DFT results

A $\mathrm{V_{W}}^{0}$ center (site 1 of 2) in TaW$_{2}$SnS$_{8}$ (space group P3m1) (supercell size: 36 atoms, reference: pure elements) was studied in rVV10, where its energy of formation equals 4.35 eV.